{"compound": "Ca3Pr3Mg4Pd12", "space_group": "R3m", "method": "r²SCAN", "remark": "4f moments left out", "net moment [μB per atom]": 0.00}
{"compound": "Sr-Rh-Ir compound Sr2RhIr3", "space_group": "No. 166", "method": "r²SCAN", "net moment [μB per atom]": 0.00}
{"compound": "K4GeSe4", "space_group": "No. 218", "method": "r2SCAN+rVV10", "net moment [μB per atom]": 0.00}
{"compound": "PoOBr2", "space_group": "No. 63", "method": "r2SCAN+rVV10", "net moment [μB per atom]": 0.00}
{"compound": "iridium silicide Ir3Si", "space_group": "No. 140", "method": "r²SCAN", "net moment [μB per atom]": 0.00}
{"compound": "La-Y compound LaY3", "space_group": "No. 221", "method": "PBE", "net moment [μB per atom]": 0.00}
{"compound": "Mg3BO3F3", "space_group": "No. 176", "method": "r²SCAN", "net moment [μB per atom]": 0.00}
{"compound": "cubic MoLiCsO4", "method": "r²SCAN", "net moment [μB per atom]": 0.00}